Calculated properties

At the rev-vdW-DF2 level, the elementary step N2H4* + Cl* ⟶ NH2NH* + HCl* on Cl-precovered Mo(110) at 8.9 Cl per nm² (slab area 1.12 × 10⁻¹⁴ cm² per cell) (remark: the barrier may be too high, as the path starts above the reactants' lowest state; the layer rearranges into a higher form than its reference, and a lower one may exist) shows a N-H bond length in the transition state (breaking bond) of 1.32 angstrom, a H-Cl separation at the saddle point for the nascent bond of 1.53 angstrom, a transition-state imaginary-mode wavenumber with immobile slab atoms, sign dropped of 479 cm^-1, a net atomic Bader charges summed over the adsorbate in the transition state of -0.51 e and an E_ZPE(TS) − E_ZPE(IS) of -0.20 eV.

At the rev-vdW-DF2 level, Mo(NH2)I2* decomposition to Mo(NH)I2* + H* over Mo/N-terminated β-Mo2N(001) shows a N-H bond length in the transition state (breaking bond) of 1.30 angstrom, a transition-state imaginary-mode wavenumber with immobile slab atoms, sign dropped of 1115 cm^-1, a net atomic Bader charges summed over the adsorbate in the transition state of -0.99 e and an E_ZPE(TS) − E_ZPE(IS) of -0.23 eV.

According to rev-vdW-DF2, the reaction Ti(CH3CH(CH3)O)(NH)* → Ti(CH3CH(CH3)OH)N* on N/Ti-terminated TiN(100) has a N-H bond length in the transition state (breaking bond) of 1.41 angstrom, an O-H separation at the saddle point for the nascent bond of 1.19 angstrom, a transition-state imaginary-mode wavenumber with immobile slab atoms, sign dropped of 1247 cm^-1, a net atomic Bader charges summed over the adsorbate in the transition state of -0.13 e and an E_ZPE(TS) − E_ZPE(IS) of -0.08 eV.

At the rev-vdW-DF2 level, the dissociation of Ta(NH2)Cl3* into Ta(NH)Cl3* and H* on N-terminated ε-TaN(10-11) (remark: the saddle is mainly another motion than the bond's breaking; further bonds break past the saddle) shows a N-H bond length in the transition state (breaking bond) of 1.06 angstrom, a transition-state imaginary-mode wavenumber with immobile slab atoms, sign dropped of 113 cm^-1, a net atomic Bader charges summed over the adsorbate in the transition state of -0.55 e and an E_ZPE(TS) − E_ZPE(IS) of -0.07 eV.